Simulation summary

According to PET-MAD corrected by r2SCAN, by classical dynamics, silicon(IV) oxide [P6222] (element: O, temperature: 2000, vacancies: 2) (remark: an upper limit) has a log₁₀ of the oxygen self-diffusion coefficient (or its upper limit) from molecular dynamics with a DFT-corrected interatomic potential at 2000 K with 2% of O sites vacant of -8.03 cm²/s.